DFT results

With DFT (r2SCAN), we obtain for LaMgIrZn2 (Imm2) a field gradient Vzz (Ir) of -29.1 ×10²¹ V/m², a field gradient's asymmetry (Ir) of 0.21, a quadrupole coupling size (Ir) of 575 MHz and a highest NQR line (Ir) of 289 MHz. With DFT (r2SCAN), we obtain for IrCo8Zr3 (R3m, No. 160) a field gradient Vzz (Ir) of -1.73 ×10²¹ V/m², a field gradient's asymmetry (Ir) of 0.00, a quadrupole coupling size (Ir) of 34.1 MHz and a highest NQR line (Ir) of 17.1 MHz. With DFT (r2SCAN), we obtain for ZrPtAg (I4mm) a field gradient Vzz (Pt) of -16.9 ×10²¹ V/m² and a field gradient's asymmetry (Pt) of 0.00. With DFT (r2SCAN), we obtain for Ca3La2Au2 (C2/m) a field gradient Vzz (La) of 5.87 ×10²¹ V/m², a field gradient Vzz (Au) of 19.7 ×10²¹ V/m² and a field gradient's asymmetry (Au) of 0.82. Calculations on ZrHgI4 (C2/c, No. 15) with r2SCAN+rVV10 yield a field gradient Vzz (Hg) of -2.87 ×10²¹ V/m², a field gradient's asymmetry (Hg) of 0.45, a quadrupole coupling size (Hg) of 26.8 MHz and a highest NQR line (Hg) of 13.8 MHz. With DFT (r2SCAN), we obtain for GaPtZr (P-62c, No. 190) a field gradient Vzz (Zr) of -5.08 ×10²¹ V/m². With DFT (r2SCAN), we obtain for OsInBaO6 (P312, No. 149) a field gradient Vzz (Os) of -39.3 ×10²¹ V/m², a field gradient's asymmetry (Os) of 0.21, a quadrupole coupling size (Os) of 817 MHz and a highest NQR line (Os) of 411 MHz. Calculations on Sn2IrY (Cmcm, No. 63) with DFT (r2SCAN) yield a field gradient Vzz (Ir) of 12.2 ×10²¹ V/m², a field gradient's asymmetry (Ir) of 0.58, a quadrupole coupling size (Ir) of 242 MHz and a highest NQR line (Ir) of 128 MHz. With DFT (r2SCAN), we obtain for AlPtY2 (P21/m, No. 11) a field gradient Vzz (Pt) of 32.1 ×10²¹ V/m² and a field gradient's asymmetry (Pt) of 0.34. Calculations on AuCs6H2Br3 (C2/m, No. 12) with r2SCAN+rVV10 yield a field gradient Vzz (Au) of 2.12 ×10²¹ V/m², a field gradient's asymmetry (Au) of 0.80, a quadrupole coupling size (Au) of 28.1 MHz and a highest NQR line (Au) of 15.5 MHz. Calculations on IrZr6C4 (Cmcm, No. 63) with DFT (r2SCAN) yield a field gradient Vzz (Ir) of -31.7 ×10²¹ V/m², a field gradient's asymmetry (Ir) of 0.59, a quadrupole coupling size (Ir) of 626 MHz and a highest NQR line (Ir) of 331 MHz. With DFT (r2SCAN), we obtain for Pd4Au4Zn (I4/mmm) a field gradient Vzz (Au) of -7.49 ×10²¹ V/m² and a field gradient's asymmetry (Au) of 0.37. With DFT (r2SCAN), we obtain for Au2Sb3 (R-3m, No. 166) a field gradient Vzz (Au) of 3.39 ×10²¹ V/m², a field gradient's asymmetry (Au) of 0.00, a quadrupole coupling size (Au) of 44.9 MHz and a highest NQR line (Au) of 22.4 MHz. Calculations on AuCuTiZr (P4mm, No. 99) with DFT (r2SCAN) yield a field gradient Vzz (Au) of -16.5 ×10²¹ V/m², a field gradient's asymmetry (Au) of 0.00, a quadrupole coupling size (Au) of 218 MHz and a highest NQR line (Au) of 109 MHz. Calculations on ordered Mg0.5Zn2.5Pt (Immm, No. 71) with DFT (r2SCAN) yield a field gradient Vzz (Pt) of 4.02 ×10²¹ V/m² and a field gradient's asymmetry (Pt) of 0.44. Calculations on Y3Mg3Pd2Au (P-62m) with DFT (r2SCAN) yield a field gradient Vzz (Au) of 6.81 ×10²¹ V/m² and a field gradient's asymmetry (Au) of 0.00.